Calculated properties

With r²SCAN on r²SCAN+rVV10 geometries, we obtain for a vacuum-separated Hf0.5Zr0.5O2 (001) slab containing 6 cation layers and constructed from the monoclinic structure (space group P21/c) (Hf and Zr in alternate planes, 2×1 cell, bare, doped with 1 Zn for Hf and 1 O vacancy per 53 Å² cell, dopants in the outermost cation layer at the face with the lower vacuum level before doping) (remark: the same calculation in r2SCAN+rVV10 missed its lab check) a segregation energy relative to the film centre, negative if favourable of -1.738 eV per Zn.